Calculations on a Ga atom (bonded to 5 O; 2.87 Å from the defect) at interstitial H (charge -1; as H on metal; nearest metals Zn at 1.8 Å, In at 1.9 Å, Ga at 2.9 Å, Zn at 2.9 Å and In at 3.1 Å) in amorphous mixed oxide of indium, gallium and zinc in the atomic proportions 1:4:1 with r2SCAN meta-GGA (remark: such values missed their lab check; a learned potential made the glass; usually not the lowest form at this charge) yield a quadrupole coupling C_Q of ⁷¹Ga of 21.8 MHz and a field-gradient asymmetry η of 0.42. Calculations on the recoil ejection of O from the surface of fluorinated monoclinic HfO₂(001) surface with 7.6 bridging fluorine atoms per square nanometre (kick 50° from the outward normal at a random open azimuth to the O atom, which has 2 O-Hf bonds to the surface and lies 0.21 Å below the highest atom, 1.06 nm² cell at 0 K, one trajectory after a recoil of 16.74 eV) with r²SCAN molecular dynamics yield a magnetic moment within the O's atomic spheres (at 5.84 fs) of 0.00 μB, a magnetic moment within the O's atomic spheres (at 12.24 fs) of 0.00 μB, a magnetic moment within the O's atomic spheres (at 20.28 fs) of 0.80 μB, a magnetic moment within the O's atomic spheres (at 32.16 fs) of 1.04 μB, a magnetic moment within the O's atomic spheres (at 47.57 fs) of 1.22 μB and a magnetic moment within the O's atomic spheres (at 63.66 fs) of 1.30 μB.